Formula  Symmetry  System  Method  Result
Cu2ZnGeTe2Se2  Fmm2  -  DFT (r2SCAN)  density of states within about 0.4 eV of the Fermi level 0.138 states/eV per atom; energy of mixing from Cu2ZnGeTe4 and Cu2ZnGeSe4 in the I-42m structure 22.82 meV/atom
SrScHfPt2  I-4m2  (100)-oriented surface, film 4.5 angstroms in thickness  r²SCAN+SOC  work function 3.0 eV